Calculated properties

- C15 HfW2 in Fd-3m, cubic, +1% uniaxial strain along [111]: optB88-vdW DOS within ~0.2 eV of E_F 0.432 states/eV per atom
- trigonal HfWMoC3 in P3m1, trigonal: PBE DOS within ~0.2 eV of E_F 0.472 states/eV per atom
- silver subfluoride (Ag2F), +1% uniaxial strain along [1-100]: r²SCAN DOS within ~0.2 eV of E_F 0.113 states/eV per atom, unscreened plasma energy averaged over polarisation directions 4.772 eV, product of resistivity and electron mean free path, averaged over directions 23.48 10⁻¹⁶ Ω m², elastic strain energy 0.246 meV/atom, axial stress under uniaxial loading (tensile positive) 0.560 GPa
- cubic Ag in Fm-3m, cubic, at 6 GPa: WC (remark: doubtful) DOS within ~0.2 eV of E_F 0.256 states/eV per atom